According to DFT (r2SCAN), Al3Ir7 (space group C2/m) (-1% isotropic strain within the (010) plane) has an a-axis length of 13.30 angstrom, a cell length b of 4.133 angstrom, a c of 5.209 angstrom, a ρ_calc of 17.14 g/cm^3, a mean nearest-neighbour distance of 2.516 angstrom and a distance from iridium to the closest atom in its first coordination shell of 2.492 angstrom.